Simulation summary

[Boltzmann equation in r²SCAN+U] Sm2NiPtO6 [P21/c]: coherence fraction κ_C/κ_L at room temperature (r2SCAN+U, BTE) = 5.49 %, mean phonon Γ/ω at room temperature (r2SCAN+U BTE) = 2.06 %
[Boltzmann equation in r²SCAN+U] Zn2Al3CrO8 [R-3m]: coherence fraction κ_C/κ_L at room temperature (r2SCAN+U, BTE) = 1.65 %, mean phonon Γ/ω at room temperature (r2SCAN+U BTE) = 0.75 %
[Boltzmann equation in r²SCAN+U] cubic spinel CoFe2O4: coherence fraction κ_C/κ_L at room temperature (r2SCAN+U, BTE) = 2.52 %, mean phonon Γ/ω at room temperature (r2SCAN+U BTE) = 1.68 %
[Boltzmann equation in r²SCAN+U] MnZrO3 [R3c]: coherence fraction κ_C/κ_L at room temperature (r2SCAN+U, BTE) = 6.00 %, mean phonon Γ/ω at room temperature (r2SCAN+U BTE) = 2.60 %
[Boltzmann equation in r²SCAN+U] TiV3O8 [P1]: coherence fraction κ_C/κ_L at room temperature (r2SCAN+U, BTE) = 10.00 %, mean phonon Γ/ω at room temperature (r2SCAN+U BTE) = 1.80 %
[Boltzmann equation in r²SCAN+U] ilmenite-type CuVO3 [R-3]: coherence fraction κ_C/κ_L at room temperature (r2SCAN+U, BTE) = 15.00 %, lattice thermal conductivity anisotropy κ_max/κ_min at room temperature (r2SCAN+U, BTE) = 1.90, lattice thermal conductivity along the least conductive direction at room temperature (BTE, r2SCAN+U) = 2.20 W m-1 K-1, mean phonon Γ/ω at room temperature (r2SCAN+U BTE) = 4.70 %, average lattice thermal conductivity at room temperature from the Boltzmann transport equation with r2SCAN+U = 3.52 W m-1 K-1
[Boltzmann equation in r²SCAN+U] Sr3Ga2P4 [C2/c]: coherence fraction κ_C/κ_L at room temperature (r2SCAN+U, BTE) = 7.50 %, lattice thermal conductivity anisotropy κ_max/κ_min at room temperature (r2SCAN+U, BTE) = 1.29, lattice thermal conductivity along the least conductive direction at room temperature (BTE, r2SCAN+U) = 1.98 W m-1 K-1, mean phonon Γ/ω at room temperature (r2SCAN+U BTE) = 1.69 %, average lattice thermal conductivity at room temperature from the Boltzmann transport equation with r2SCAN+U = 2.33 W m-1 K-1
[Boltzmann equation in r²SCAN+U] double perovskite Sr2NiMoO6 [I4/m]: coherence fraction κ_C/κ_L at room temperature (r2SCAN+U, BTE) = 17.00 %, mean phonon Γ/ω at room temperature (r2SCAN+U BTE) = 3.50 %
[Boltzmann equation in r²SCAN+U] LiNiVO4 [Imma]: coherence fraction κ_C/κ_L at room temperature (r2SCAN+U, BTE) = 5.49 %, mean fractional phonon linewidth ⟨Γ/ω⟩ at room temperature from r²SCAN+U = 2.5 %
[Boltzmann equation in r²SCAN+U] LiLa2NbO6 [P21/c]: coherence fraction κ_C/κ_L at room temperature (r2SCAN+U, BTE) = 24.71 %, lattice thermal conductivity anisotropy κ_max/κ_min at room temperature (r2SCAN+U, BTE) = 1.39, lattice thermal conductivity along the least conductive direction at room temperature (BTE, r2SCAN+U) = 1.63 W m-1 K-1, mean phonon Γ/ω at room temperature (r2SCAN+U BTE) = 5.36 %, average lattice thermal conductivity at room temperature from the Boltzmann transport equation with r2SCAN+U = 2.02 W m-1 K-1, average lattice thermal conductivity at room temperature for a grain size of 20 nm (r2SCAN+U) = 1.33 W m-1 K-1
[Boltzmann equation in r²SCAN+U] FeO [C2/c]: coherence fraction κ_C/κ_L at room temperature (r2SCAN+U, BTE) = 3.47 %, mean phonon Γ/ω at room temperature (r2SCAN+U BTE) = 3.44 %
[Boltzmann equation in r²SCAN+U] MgNiGe2O6 [C2/c]: coherence fraction κ_C/κ_L at room temperature (r2SCAN+U, BTE) = 3.06 %, mean phonon Γ/ω at room temperature (r2SCAN+U BTE) = 1.18 %
[Boltzmann equation in r²SCAN+U] CoTi2O5 [Cmcm]: coherence fraction κ_C/κ_L at room temperature (r2SCAN+U, BTE) = 7.51 %, mean phonon Γ/ω at room temperature (r2SCAN+U BTE) = 2.96 %
[Boltzmann equation in r²SCAN+U] Mn3WO6 [R-3]: coherence fraction κ_C/κ_L at room temperature (r2SCAN+U, BTE) = 32.88 %, mean phonon Γ/ω at room temperature (r2SCAN+U BTE) = 6.05 %
[Boltzmann equation in r²SCAN+U] Cu2CoO4 [Fd-3m]: coherence fraction κ_C/κ_L at room temperature (r2SCAN+U, BTE) = 2.00 %, mean phonon Γ/ω at room temperature (r2SCAN+U BTE) = 0.70 %
[Boltzmann equation in r²SCAN+U] TiV2O6 [Cm]: coherence fraction κ_C/κ_L at room temperature (r2SCAN+U, BTE) = 5.19 %, mean phonon Γ/ω at room temperature (r2SCAN+U BTE) = 2.38 %
[Boltzmann equation in r²SCAN+U] FePO4·H2O [C2/c]: coherence fraction κ_C/κ_L at room temperature (r2SCAN+U, BTE) = 6.96 %, mean phonon Γ/ω at room temperature (r2SCAN+U BTE) = 2.13 %
[Boltzmann equation in r²SCAN+U+rVV10] MnVO4 [Imma]: coherence fraction κ_C/κ_L at room temperature (r2SCAN+U, BTE) = 3.19 %, mean phonon Γ/ω at room temperature (r2SCAN+U BTE) = 1.59 %
[Boltzmann equation in r²SCAN+U] Sr2Co(SO3)3 [P-1]: coherence fraction κ_C/κ_L at room temperature (r2SCAN+U, BTE) = 26.96 %, mean fractional phonon linewidth ⟨Γ/ω⟩ at room temperature from r²SCAN+U = 4.0 %
[Boltzmann equation in r²SCAN+U] CoMn2O4 [I4_1/amd]: coherence fraction κ_C/κ_L at room temperature (r2SCAN+U, BTE) = 2.48 %, mean fractional phonon linewidth ⟨Γ/ω⟩ at room temperature from r²SCAN+U = 1.3 %
[Boltzmann equation in r²SCAN+U] Na4CuO3 [Cc]: coherence fraction κ_C/κ_L at room temperature (r2SCAN+U, BTE) = 50.12 %, mean phonon Γ/ω at room temperature (r2SCAN+U BTE) = 7.25 %
[Boltzmann equation in r²SCAN+U] distorted infinite-layer CaFeO2: coherence fraction κ_C/κ_L at room temperature (r2SCAN+U, BTE) = 4.77 %, mean phonon Γ/ω at room temperature (r2SCAN+U BTE) = 2.53 %
[Boltzmann equation in r²SCAN+U] MnTeO3 [Pnma]: coherence fraction κ_C/κ_L at room temperature (r2SCAN+U, BTE) = 18.94 %, mean fractional phonon linewidth ⟨Γ/ω⟩ at room temperature from r²SCAN+U = 4.3 %
[Boltzmann equation in r²SCAN+U] Na3Fe(PO4)2 [C2/c]: coherence fraction κ_C/κ_L at room temperature (r2SCAN+U, BTE) = 36.13 %, mean phonon Γ/ω at room temperature (r2SCAN+U BTE) = 4.21 %
[Boltzmann equation in r²SCAN+U] KCrV2O7 [P2/c]: coherence fraction κ_C/κ_L at room temperature (r2SCAN+U, BTE) = 9.97 %, mean phonon Γ/ω at room temperature (r2SCAN+U BTE) = 1.76 %
[Boltzmann equation in r²SCAN+U] FeGa2O4 [Imma]: coherence fraction κ_C/κ_L at room temperature (r2SCAN+U, BTE) = 2.27 %, mean phonon Γ/ω at room temperature (r2SCAN+U BTE) = 1.52 %
[Boltzmann equation in r²SCAN+U] CuZnW2O8 [P1]: coherence fraction κ_C/κ_L at room temperature (r2SCAN+U, BTE) = 8.42 %, mean phonon Γ/ω at room temperature (r2SCAN+U BTE) = 2.36 %
[Boltzmann equation in r²SCAN+U] CuP3O9 [P2_12_12_1]: coherence fraction κ_C/κ_L at room temperature (r2SCAN+U, BTE) = 10.07 %, mean phonon Γ/ω at room temperature (r2SCAN+U BTE) = 1.38 %
[Boltzmann equation in r²SCAN+U] Ca2Cu(PO4)2 [P-1]: coherence fraction κ_C/κ_L at room temperature (r2SCAN+U, BTE) = 31.00 %, mean phonon Γ/ω at room temperature (r2SCAN+U BTE) = 7.40 %
[Boltzmann equation in r²SCAN+U] Mg2NiTa2O8 [C2/c]: coherence fraction κ_C/κ_L at room temperature (r2SCAN+U, BTE) = 9.00 %, mean phonon Γ/ω at room temperature (r2SCAN+U BTE) = 1.60 %
[Boltzmann equation in r²SCAN+U] MgCo2Mn2O8 [Imm2]: coherence fraction κ_C/κ_L at room temperature (r2SCAN+U, BTE) = 0.43 %, mean phonon Γ/ω at room temperature (r2SCAN+U BTE) = 0.43 %
[Boltzmann equation in r²SCAN+U] ScCrAsO6 [Cc]: coherence fraction κ_C/κ_L at room temperature (r2SCAN+U, BTE) = 4.04 %, mean fractional phonon linewidth ⟨Γ/ω⟩ at room temperature from r²SCAN+U = 1.2 %